Compound; Space group; Method; Average bond length from Pb to its 12 closest atoms [Å]
PbSn3Ti12; Imm2, No. 44; r2SCAN meta-GGA; 2.967
BaF12Mg2Pb3; Amm2, No. 38; HSE06 hybrid DFT; 2.878